First-principles data

Calculations on orthorhombic HfLaNO₂ (I2₁2₁2₁, #24) with r²SCAN yield a ΔHf of -3.11 eV per atom.
With r²SCAN, we obtain for monoclinic CoFe₂RuSb₈ (P2/m, #10) a ΔHf of -0.04 eV per atom.
With r²SCAN, we obtain for trigonal Au₂CrFeS₄ (P3̄m1, #164) an n-type DOS effective mass of 1.9 m₀, an electron effective density of states (Nc) at 300 K of 6.6e+19 cm⁻³, a separation between the lowest conduction band and the next one of the same spin of 0.54 eV, an effective hole mass of 0.70 m₀, a m*_DOS,h of 1.2 m₀ and a valence-band effective DOS at 300 K of 3.3e+19 cm⁻³.
Calculations on La2MnNi2 (Immm) with r²SCAN yield an unsigned quadrupole coupling constant (QCC) of Mn of 58.9 MHz, a highest nuclear quadrupole resonance frequency of manganese of 16.0 MHz, an electric field gradient Vzz at Ni of 4.45 ×10²¹ V/m², a (Vxx − Vyy)/Vzz at the Ni site of 0.02, an unsigned quadrupole coupling constant (QCC) of Ni of 17.4 MHz and a highest nuclear quadrupole resonance frequency of nickel of 8.72 MHz.
Calculations on cubic ordered In₁.₅Ga₀.₅F₃ (Fm3̄m, #225) with r²SCAN yield a number of 4p electrons per gallium atom in filled states of 0.6, an occupied Ga 4p band center relative to the valence band maximum of -5.74 eV, a number of 2p electrons per fluorine atom in filled states of 5.6 and an occupied F 2p band center relative to the valence band maximum of -4.40 eV.
With r2SCAN+U+rVV10, we obtain for Cs3KCo2Br8 (P-3m1) an E_above_hull of 44 meV/atom and a density ρ of 3.75 g/cc.
With r²SCAN, we obtain for monoclinic Bi₂Br₂MgMnS₄ (C2/m, #12) an effective electron mass in the b direction of 0.23 m₀, a conduction-band effective mass along c of 0.77 m₀ and an electron m* (∥ a) of 2.8 m₀.
With r2SCAN shifted to the HSE06 gap, we obtain for rhombohedral La₂O₆TiZn (R3̄, #148) a long-wavelength limit of the optical refractive index n∞ of 2.15, an ion-clamped dielectric constant of 4.64, a real refractive index (589 nm) of 2.20, a static electronic birefringence of 0.063, a 589 nm birefringence of 0.066 and an Abbe number of 33.
With r2SCAN+rVV10 shifted to the HSE06 gap, we obtain for triclinic KC₆O₃NH₂Cl₂ (P1̄, #2) a refractive index for 589 nm light polarised at an angle of 44° to the a-axis of 1.54, a refractive index (589 nm, 12° from c) of 2.15 and a n (λ = 589 nm, E at 35° to b) of 2.71.
With r²SCAN, we obtain for monoclinic IrLa₈Pt₂ (C2/m, #12) a shortest La–Ir bond length of 2.80 Å and a shortest La–Pt bond length of 3.01 Å.
With r²SCAN, we obtain for rhombohedral B₆Co₁₂Sm (R3̄m, #166) a volume per atom of 9.8 Å³ per atom.
Calculations on monoclinic Ca₄Ga₃Ni₂ (C2/m, #12) with r²SCAN yield an orbital-resolved DOS at EF for Ca 3d (eV⁻¹ per Ca atom) of 0.34, an orbital-resolved DOS at EF for Ni 3d (eV⁻¹ per Ni atom) of 0.41, an orbital-resolved DOS at EF for Ga 4s (eV⁻¹ per Ga atom) of 0.033 and an orbital-resolved DOS at EF for Ga 4p (eV⁻¹ per Ga atom) of 0.45.
With r²SCAN, we obtain for hexagonal AsCaNi (P6̄m2, #187) a mean Ca Bader volume of 13.7 Å3, a mean Ni Bader volume of 18.1 Å3 and a mean As Bader volume of 26.1 Å3.
With r²SCAN, we obtain for orthorhombic BMn₃ (Cmcm, #63) (remark: metallic, and in good metals electrons carry most of the heat) a B/G ratio of 0.96, a vl of 6.29 km s⁻¹, a vt of 4.16 km s⁻¹, an average sound velocity of 4.55 km s⁻¹, a Debye temperature TD of 614 K and a κph,min of 1.7 W/mK.
Calculations on PdPtAu (C2/m) with r²SCAN yield an average net Bader charge per Pd atom of 0.12 e, an average net Bader charge per Pt atom of -0.09 e and an average net Bader charge per Au atom of -0.03 e.
Calculations on rhombohedral Ba₂Cu₂O₆Rh (R3̄m, #166) with r²SCAN yield a ΔHf of -1.58 eV per atom.